At the DFT-r2SCAN level, Ag3PO4 (space group P-43m) shows a lattice constant a of 4.850 Å, a density of 6.091 g/cm³ and a mean distance to the nearest neighbour of 1.844 Å. As measured, Ag3PO4 (P-43n) has a density of 6.37 g/cm³.